Computed values

[DFT-PBEsol] trigonal SrCd₂F₆ (No. 162): ΔEf = -2.71 eV per atom
[DFT-HSE06] orthorhombic Cs₂AgNbSe₄ (No. 70): ΔEf = -1.10 eV per atom
[DFT-PBEsol] hexagonal Zr₂CuZn₆ (No. 191): ΔEf = -0.17 eV per atom
[r²SCAN+D3(BJ)] rhombohedral Na₂InYI₆ (No. 146): ΔEf = -1.55 eV per atom
[DFT-HSE06] orthorhombic TaAl₂ (No. 65): ΔEf = -0.29 eV per atom
[DFT-r2SCAN] W2IrCo (I4/mmm): ΔEf = -0.05 eV per atom
[PET-MAD-S 1.6+D3(BJ) (machine-learned potential)] monoclinic Se₂F (No. 12): ΔEf = -0.61 eV per atom
[RPA@PBEsol] MnRuP4 (P2/m) (remark: doubtful: it includes the strain energy of another functional's geometry): ΔEf = -0.52 eV per atom
[DFT-r2SCAN] HfTiRuN3 (I4mm): ΔEf = -1.17 eV per atom
[DFT-PBEsol] hexagonal TaHfInC (No. 187): ΔEf = -0.63 eV per atom
[DFT-PBEsol] orthorhombic BaMo₂O₄ (No. 74): ΔEf = -1.79 eV per atom
[DFT-PBEsol] orthorhombic WMoIrCo (No. 47): ΔEf = -0.15 eV per atom